DFT results

Compound; Symmetry; Method; Result
Y3MnGa3; #12; r²SCAN; "ρλ along the worst axis 81.9 ×10⁻¹⁶ Ω m²; spin polarization P of the electric current 39 %"
YScPdGa; #38; r²SCAN; ρλ along the worst axis 40.1 ×10⁻¹⁶ Ω m²
Ag13Au3; #38; r²SCAN; ρλ along the worst axis 10.8 ×10⁻¹⁶ Ω m²
YFe2In; #51; r²SCAN; "ρλ along the worst axis 19.9 ×10⁻¹⁶ Ω m²; spin polarization P of the electric current 49 %"
Zr4CON2; #10; r²SCAN; ρλ along the worst axis 20.3 ×10⁻¹⁶ Ω m²
FeTaNb2Se10; #6; r²SCAN+rVV10; "ρλ along the worst axis 628 ×10⁻¹⁶ Ω m²; spin polarization P of the electric current 20 %"
YScMgRu; #99; r²SCAN; ρλ along the worst axis 26.4 ×10⁻¹⁶ Ω m²
Sr4PdBi8; #25; r²SCAN+rVV10; ρλ along the worst axis 110 ×10⁻¹⁶ Ω m²
ZrMnAl5; #123; r²SCAN; ρλ along the worst axis 39.6 ×10⁻¹⁶ Ω m²
MgGa; Cmcm; r²SCAN; ρλ along the worst axis 20.1 ×10⁻¹⁶ Ω m²
Pt2AgAu; #166; r²SCAN; ρλ along the worst axis 14.8 ×10⁻¹⁶ Ω m²
Cu2AuSiSe4; #121; r²SCAN; ρλ along the worst axis 32.1 ×10⁻¹⁶ Ω m²
SrPt3In3; #176; r²SCAN; ρλ along the worst axis 63.4 ×10⁻¹⁶ Ω m²
NbVAs; Pnma; r²SCAN; ρλ along the worst axis 15.8 ×10⁻¹⁶ Ω m²
Mg2Ru5GaP2; #127; r²SCAN; ρλ along the worst axis 23.0 ×10⁻¹⁶ Ω m²
Sr9Sb3N2; P-3m1; r²SCAN+rVV10; ρλ along the worst axis 67.3 ×10⁻¹⁶ Ω m²
Y2ScPt9; #123; r²SCAN; ρλ along the worst axis 13.2 ×10⁻¹⁶ Ω m²
CePr3Pm2N6; C2/m; r²SCAN; ρλ along the worst axis 32.7 ×10⁻¹⁶ Ω m²
La2FePtSi4; #38; r²SCAN; ρλ along the worst axis 32.5 ×10⁻¹⁶ Ω m²
In4GaBi; #123; r²SCAN; ρλ along the worst axis 10.2 ×10⁻¹⁶ Ω m²
CaCo5Si3; #63; r²SCAN; "ρλ along the worst axis 32.5 ×10⁻¹⁶ Ω m²; spin polarization P of the electric current 36 %"
Ba2Pt6GaSb; C2/m; r²SCAN; ρλ along the worst axis 59.9 ×10⁻¹⁶ Ω m²
BaPt4Ga6; #187; r²SCAN; ρλ along the worst axis 23.1 ×10⁻¹⁶ Ω m²
Ba3Mg4Ga4; #71; r²SCAN; ρλ along the worst axis 44.3 ×10⁻¹⁶ Ω m²